We ran HSE06 ΔSCF on r2SCAN geometries on Ba_Hf–Zr_Hf in monoclinic hafnium(IV) oxide in P2_1/c, no. 14 (charge -2, atom: Ba with 7 O at 2.36 to 2.61 Å, part of the defect) (remark: such values missed their lab check, which had only other elements) and found that its Ba 3d core-level shift with respect to Ba_Hf in the -2 charge state is 0.04 eV.